First-principles data

formula; system; method; remark; molecular adsorption energy (negative if bound) [eV]
disordered RuO2 layer on Ru(0001), with 3.8 OH per nm² (a model of ruthenium's native oxide); "MoCl5 adsorbed on a full inhibitor layer of acetylacetone (enol) (bound by Hacac + OH* → C5H7O2* + H2O; 2.5 per nm²), 1.57 nm² cell"; rev-vdW-DF2//r2SCAN+rVV10; "not checked against measurements; includes a rearrangement of the surface; its electronic state is in doubt; one patch of a glass that a learned potential made"; -1.58